First-principles data

[RPBE] Fe diffusion along the Σ9 (221)[1-10] symmetric tilt grain boundary in fcc Cu (remark: the same calculation in r2SCAN missed its lab check): migration energy of the substitutional iron–copper vacancy complex along [1-10] = 0.38 eV, migration energy of the substitutional iron–copper vacancy complex along [11-4] = 0.39 eV, migration activation energy E_m of interstitial(cy) Fe parallel to [1-10] = 0.31 eV, migration activation energy E_m of interstitial(cy) Fe parallel to [11-4] = 0.50 eV